First-principles data

formula	case	functional	remark	result
H-terminated Ge(111) (one H per surface Ge atom)	etch step (*Ge)GeHF2 + HCl(g) → *GeH + GeHClF2(g) (HCl breaking the last Ge-Ge back bond), in-plane cell area of 1.25 nm²	rev-vdW-DF2//r2SCAN+rVV10	r2SCAN+rVV10 missed its lab check on barriers	activation energy from the adsorbed state 1.50 eV; transition-state energy relative to the separated reactants 1.24 eV; backward barrier from the surface-bound products 1.35 eV
amorphous Ta3N5	reaction Ta-N + CH3OH → Ta-OCH3 + H-N of one molecule with one Ta-N bond, at one 1.98 Å bond picked for a low transition state, with the attacked Ta bonded to 5 N, and the leaving N to 3 Ta at angles of 95° and 159° to the bond	PBE0-D3(BJ) on r2SCAN+rVV10 geometries	barely checked against measurements; a learned potential made the glass; other bonds change too; probably about 0.2 eV too low, to judge by coupled cluster on molecules; the search is unsure in glasses with a metal; includes the molecule's move from another atom, where it may react more easily; the attacked bond doesn't fully break	activation energy relative to the molecule's lowest-energy state next to the bond 0.59 eV
OH-covered a-SiO2 with 4.1 OH sites per nm²	reaction O-H* + O-Sn(OMe)3* → (O)2Sn(OMe)2* + MeOH (later ligand exchange; following O-H* + Sn(OMe)4 → O-Sn(OMe)3* + MeOH; the grafted Sn is bonded to one O and one OH of the surface), simulation cell of area 1.45 nm²	HSE06-D3(BJ)//r2SCAN+rVV10 with a ωB97M-V cluster correction	r2SCAN+rVV10 missed its lab check on barriers; one patch of a glass that a learned potential made	activation energy 0.67 eV; backward activation energy from the adsorbed product complex 0.74 eV; maximum rise in energy from any state to a later one on the full reaction and desorption profile 0.82 eV
hydrogen-passivated germanium (001) surface with 2×1 periodicity	reaction SnCl4(g) + H* → SnCl3* + HCl(g) (exchange with a surface group; the two bonds swap partners) at a surface Sn atom next to Ge, surface supercell of 2.56 nm²	HSE06-D3(BJ)//r2SCAN+rVV10	not checked against measurements	activation energy from the adsorbed state 1.21 eV; transition-state energy relative to the separated reactants 0.58 eV; backward barrier from the adsorbed products 1.73 eV; maximum uphill energy along the full pathway through desorption, from any state to any later one 1.21 eV
2×1-reconstructed clean Ge(001)	reaction Si2H6(g) → Si2H5* + H* (dissociative adsorption; Si2H5 goes to the P atom and H to the Ge atom) at the two atoms of one dimer (bare Ge and bare P), surface supercell of 2.56 nm²	rev-vdW-DF2//r2SCAN+rVV10	r2SCAN+rVV10 missed its lab check on barriers	activation energy from the adsorbed state 0.43 eV; transition-state energy relative to the separated reactants 0.00 eV; activation energy for the back reaction 1.28 eV; energetic span δE, max(Ej − Ei) with state j after state i 0.43 eV
(100)-oriented Si0.5Ge0.5 with a 2×1 surface whose dimer atoms each carry one H	etch step (*GeH)(*Si)2Si(OH) + H2O(g) → (*GeH)(*Si)Si(OH)2 + *SiH (H2O breaking the Si-Si back bond), target Si bound before the step to O at 1.66 Å, Ge at 2.47 Å and two Si neighbours at 2.35 and 2.36 Å, 2.36 Å bond severed, in-plane cell area 1.22 nm²	r2SCAN+rVV10	this method missed its lab check on barriers; one random arrangement of the alloy	activation energy from the adsorbed state 1.56 eV; transition-state energy relative to the separated reactants 1.05 eV; energy barrier for the reverse reaction 1.55 eV
H-terminated Si(110) (one H per surface Si atom)	etch step (*Si)(*SiH)2SiI + HI(g) → (*SiH)2SiI2 + *SiH (HI breaking the Si-Si back bond), in-plane cell area of 1.25 nm²	RPBE//r2SCAN+rVV10	r2SCAN+rVV10 missed its lab check on barriers	activation energy from the adsorbed state 2.60 eV; transition-state energy relative to the separated reactants 2.68 eV; energy barrier for the reverse reaction 2.55 eV; overall barrier height (largest energy of any state relative to any preceding state) 2.68 eV
hydrogenated amorphous silicon, with 10% H (modelled as H12Si108)	reaction Si-H + H2S → Si-SH + H2 of one molecule with one Si-H bond, mean over 3 typical bonds	r2SCAN+rVV10	barely checked against measurements; a learned potential made the glass; probably about 0.2 eV too low, to judge by coupled cluster on molecules; at some sites it includes the molecule's move from another atom, where it may react more easily	activation energy relative to the molecule's lowest-energy state next to the bond 1.40 eV
uncovered (110) surface of TiO2 in the rutile structure	ligand transfer O* + MoF6 → O-MoF5* + F*, which hands F to a top Ti atom (originally bonded to 5 O), cell area 1.15 nm²	rev-vdW-DF2//r2SCAN+rVV10	not checked against measurements; a barrierless path may exist; its electronic state is in doubt; sensitive to the slab's thickness	activation energy from the adsorbed state 0.47 eV; highest overall barrier between any state and a later state on the energy profile 0.47 eV
hydroxylated α-Al2O3(0001), with 15.3 bridging OH per nm²	reaction O-H* + CoCp(CO)2 → O-Co(CO)2* + CpH (first ligand exchange), 1.37 nm² cell	rev-vdW-DF2//r2SCAN+rVV10	r2SCAN+rVV10 missed its lab check on barriers	activation energy from the adsorbed state 2.52 eV; transition-state energy relative to the separated reactants 1.82 eV; backward barrier from the adsorbed products 0.12 eV
amorphous MgSiO3	reaction Mg-O + NH3 → Mg-NH2 + H-O of one molecule with one Mg-O bond, at one 1.91 Å bond picked for a low transition state, with the attacked Mg bonded to 5 O, and the leaving O to 1 Si and 2 Mg at angles of 88° and 170° to the bond	rev-vdW-DF2 on r2SCAN+rVV10 geometries	barely checked against measurements; a learned potential made the glass; other bonds change too; probably about 0.2 eV too low, to judge by coupled cluster on molecules; the search is unsure in glasses with a metal; includes the molecule's move from another atom, where it may react more easily; the attacked bond doesn't fully break	activation energy relative to the molecule's lowest-energy state next to the bond 1.16 eV
β-Si3N4(0001) with 6.0 NH2 and 6.0 NH per nm²	etch step (*N)2(*NH)SiCl + HCl(g) → (*N)(*NH)SiCl2 + *NH (HCl breaking the Si-N back bond (to *N)), 1.50 nm² cell	HSE06-D3(BJ)//r2SCAN+rVV10	r2SCAN+rVV10 missed its lab check on barriers; a higher saddle may lie on the way; a proton is already shared or passed in the adsorbed state; the saddle covers only part of the step	activation energy from the adsorbed state 3.16 eV
bare a-InGaZnO4	etch step CHF3(g) → CHF2 (on 1 O) + F (on 1 Ga), with the surface's O-Ga parted (CHF3 breaking its C-F bond), cell area 1.16 nm²	HSE06-D3(BJ)//r2SCAN+rVV10	not checked against measurements; a lower path may exist; one patch of a glass that a learned potential made	activation energy from the adsorbed state 2.18 eV; transition-state energy relative to the separated reactants 1.57 eV; energy barrier for the back reaction 3.43 eV
bare cubic TaN(100), distorted	reaction HfCl3* → HfCl2* + Cl* (further dissociation; following HfCl4 → HfCl3* + Cl*; the grafted Hf is bonded to one N of the surface), surface supercell of 1.54 nm²	RPBE//r2SCAN+rVV10	not checked against measurements; its electronic state is in doubt; the ideal slab's distortion is peculiar to this cell	activation energy 0.56 eV; activation energy for the back reaction 0.02 eV
hydroxylated m-HfO2(-111) slab carrying 2.3 terminal OH, 2.3 bridging OH and 2.3 H2O per square nanometre	reaction O-H* + HfCl4 → O-HfCl3* + HCl (first ligand exchange), simulation cell of area 1.31 nm²	r2SCAN+rVV10	this method missed its lab check on barriers; a higher saddle may lie on the way; other bonds change too; the products lie above the transition state; the saddle covers only part of the step; the saddle may be that of another motion	activation energy from the adsorbed state 0.74 eV; transition-state energy relative to the separated reactants -2.15 eV
H-covered 4H-SiC(0001) with one adatom bound to each topmost Si	etch step (*C)2Si(OH)2 + H2O(g) → (*C)Si(OH)3 + *CH (H2O breaking the Si-C back bond; once the site has reacted with 1 H2O), in-plane cell area of 0.98 nm²	r2SCAN+rVV10	this method missed its lab check on barriers; on the hexagonally stacked one of this polytype's two terraces	activation energy from the adsorbed state 2.21 eV; transition-state energy relative to the separated reactants 1.79 eV; energy barrier for the reverse reaction 2.37 eV